Simulation summary

DFT-PBEsol run on F diffusion along the coherent interface of Ir(111) with Ru(0001), matched at 1:1 surface cells, rotated by 0°, Ru strained by 0.5% and 0.5% (remark: the same calculation in r2SCAN missed its lab check; an idealized interface) finished: F_Ir–V_Ir pair migration barrier along [1̄01] = 2.49 eV, F_Ir–V_Ir pair migration barrier along [12̄1] = 2.49 eV, activation energy for migration of interstitial F along [1̄01] = 1.01 eV, activation energy for migration of interstitial F along [12̄1] = 1.01 eV